{"formula": "GaMoAs", "sg": "No. 107", "case": "+0.8% biaxial strain in the (110) plane", "xc": "PBEsol", "strain component in the direction normal to (110) [%]": -0.297}
{"formula": "Sn2LaKO6", "sg": "No. 123", "case": "+0.5% biaxial strain in the (110) plane", "xc": "LDA", "strain component in the direction normal to (110) [%]": -0.383}
{"formula": "MnFePtNi9", "sg": "P4mm", "case": "-0.8% biaxial strain in the (110) plane", "xc": "PBEsol", "strain component in the direction normal to (110) [%]": 0.566}
{"formula": "CdZnTe2", "sg": "P-4m2", "case": "+2.4% biaxial strain in the (110) plane", "xc": "PBEsol", "strain component in the direction normal to (110) [%]": -3.073}
{"formula": "MnCoAl2", "sg": "P4/mmm", "case": "-2.4% biaxial strain in the (110) plane", "xc": "PBEsol", "strain component in the direction normal to (110) [%]": 2.422}
{"formula": "ordered Ba0.5Sr0.5TiO3", "sg": "No. 123", "case": "+2.4% biaxial strain in the (110) plane", "xc": "PBEsol", "strain component in the direction normal to (110) [%]": -1.519}
{"formula": "RuSr2O2S2", "sg": "No. 139", "case": "+0.75% biaxial strain in the (110) plane", "xc": "PBEsol", "strain component in the direction normal to (110) [%]": -0.257}
{"formula": "NbZr2HfO8", "sg": "No. 115", "case": "-3% biaxial strain in the (110) plane", "xc": "PBEsol", "strain component in the direction normal to (110) [%]": 1.477}
{"formula": "LiInO", "sg": "No. 123", "case": "+3% biaxial strain in the (110) plane", "xc": "PBEsol", "strain component in the direction normal to (110) [%]": -3.381}